Calculated properties

We ran harmonic transition-state theory on r2SCAN+rVV10//rev-vdW-DF2 on N2O* dissociation to NO* + N* on N(CH3)2/Mo(110) with 4.5 N(CH3)2 species/nm² (lateral cell area: 1.12 nm²) (remark: the same calculation in rev-vdW-DF2 missed its lab check on clean surfaces' barriers; the layer rearranges into a higher form than its reference, and a lower one may exist; any barrier to entering the layer is left out; no saddle, as the path falls straight to the products) and found that its log₁₀ of the reaction probability per gas-surface collision at 300 °C, without blocking by the layer is 0.0. We ran harmonic transition-state theory on optB88-vdW//rev-vdW-DF2 on the reaction BH3* → BH2* + H* on Ru(0001) precovered with 23.6 B per nm² (1.02 nm² cell) (remark: the same calculation in rev-vdW-DF2 missed its lab check on clean surfaces' barriers; the layer has a lower arrangement that the search missed; the saddle has no imaginary mode on a rigid slab; counts from the reactant's rearranged layer; the top may be too high, as its layer is in a higher form than the reactant's; the search may have missed a lower arrangement of the layer) and found that its log10 of the reactive uptake coefficient per gas-surface collision at T = 300 °C is 0.0. When the cleavage of HCHO* into CH2* and O* on the (111) face of rhodium predosed with 2.5 Me-amd per square nanometre (1.57 nm² cell, Me-amd: N,N'-dimethylacetamidinate) is calculated with harmonic transition-state theory on RPBE//rev-vdW-DF2 (remark: any barrier to entering the layer is left out), the log₁₀ of the reaction probability per gas-surface collision at 300 °C, without blocking by the layer is -12.7.